First-principles data

| Formula | Symmetry | Functional | Remark | Formation energy from the elements [eV per atom] |
|---|---|---|---|---|
| Ba2Ca2ZnCd | Amm2 | HSE06 hybrid DFT | doubtful: it includes the strain energy of another functional's geometry | -0.1 |
| TiVSn2S8 | P-3m1 | r2SCAN meta-GGA | doubtful: it includes the strain energy of another functional's geometry | -0.8 |
| MoCo2CuAl4 | R-3m | rSCAN | - | -0.2 |
| Ba2SnBi2 | Cmc2_1 | r2SCAN meta-GGA | - | -0.9 |
| BeCu2SiTeSe3 | P1 | PET-MAD-S 1.6 (machine-learned potential) | - | -0.4 |
| Mn6Cu2In | Immm | SOGGA11 | not the ground state; doubtful | 0.2 |
| Ag3InAl2Se6 | I212121 | HSE06 hybrid DFT | - | -0.7 |
| Zr2MnIr2CuAl2 | P-4m2 | r²SCAN-L | doubtful: it includes the strain energy of another functional's geometry | -0.7 |
| MoPdGe2Si2 | R-3m | DFT-LDA | doubtful: it includes the strain energy of another functional's geometry | 0.0 |
| Ta2CrRu | Fm-3m | GGA-PBEsol | - | -0.3 |
| CaCrMnP2 | I-4m2 | PET-OMat-S (machine-learned potential) | - | -0.7 |
| PbTiGe2O7 | C2 | r2SCAN meta-GGA | - | -2.1 |
| MgZnSn2As4 | Ama2 | MS-PBEl | doubtful: it includes the strain energy of another functional's geometry | -0.2 |
| Hf4Ni4BiSb3 | Fmm2 | r²SCAN+D3(BJ) | - | -0.4 |
| Fe4SnC2Se | P-6m2 | GGA-PBEsol | - | 0.1 |
| Mg2PAs3 | Cmc2_1 | r2SCAN meta-GGA | - | -0.3 |